hexagonal Ge3Si (space group P63mc), +3% shear strain between [0001] and [1-100]; DFT-PBEsol (remark: without LO-TO splitting); highest optical phonon frequency at Γ 396 cm^-1
tetragonal Al2GaN4Sc (space group P-42m); DFT-PBEsol (remark: without LO-TO splitting); highest optical phonon frequency at Γ 699 cm^-1